Ba2 O4 Si1 (space group Pnma, orthorhombic) by HSE => computed band gap 4.55 eV
Ag1 Cu7 In8 Te16 (space group I-4, tetragonal) by r2SCANh => computed band gap 1.03 eV
As3 H3 O9 Sc2 (space group Pnma, orthorhombic) by DD-RSH-CAM with spin-orbit coupling => computed band gap 7.96 eV
Br6 Rb2 Zr1 (space group Fm-3m, cubic) by r2SCAN+rVV10 => computed band gap 3.02 eV
As2 Ca4 Se1 (space group I-42d, tetragonal) by HSE => computed band gap 2.38 eV
Ge1 Na1 P1 (space group P63mc, hexagonal) by r2SCAN+rVV10 => computed band gap 0.81 eV
Li1 P2 Sn2 (space group R-3m, rhombohedral) by vdW-DF3-opt2 => computed band gap 0.00 eV
Sc3RhO6 (space group R-3) by HSE => computed band gap 3.85 eV
MgTeO4 (space group P21/c) by HSE06+D3 => computed band gap 3.61 eV
BaLu2ZnO5 (space group Pnma) by HSE => computed band gap 4.65 eV
Cl1 O1 Tm1 (space group R-3m, rhombohedral) by DD-r2SCANH (remark: 4f levels left out) => computed band gap 7.41 eV
C18 Cu1 Ga17 Nb36 (space group P-6m2, hexagonal) by r²SCAN => computed band gap 0.00 eV
CaI2 (space group P-3m1) by HSE => computed band gap 4.57 eV; vs lab value: band gap = 6.0 eV
HoU2Ni9 (space group R-3m) by r²SCAN (remark: 4f levels left out) => computed band gap 0.00 eV
Bi1 La1 O4 (space group C2/c, monoclinic) by HSE => computed band gap 2.45 eV
B1 Na1 O4 Ti1 (space group Pnma, orthorhombic) by HSE => computed band gap 3.56 eV